DFT results

DFT-r2SCAN predicts that an O atom (bonded to 3 In and 1 Ga; 3.33 Å from the defect) at an O vacancy (charge 0; the missing O was bonded to 1 In and 2 Ga; nearest metals Ga at 1.7 Å, In at 2.0 Å, Ga at 2.1 Å, Ga at 3.0 Å and Zn at 3.3 Å) in amorphous InGaZnO4 (cooled at 270 K/ps) (remark: not checked against measurements; a learned potential made the glass; with the core hole its sign may differ) has an O 1s BE shift (initial state only) vs. mean O BE of the defect-free film of -0.15 eV and an initial-state ΔBE(O 1s) vs. the same atom without the defect of -0.08 eV.